- InGaZnO4 (amorphous, low density, 4.75 g/cm³), O atom (bonded to 1 In, 1 Ga and 2 Zn at 1.88 to 2.29 Å), defect-free, quenched sample 1: r2SCAN with semicore states (remark: such values missed their lab check; a learned potential made the glass) ¹⁷O QCC (C_Q) -3.42 MHz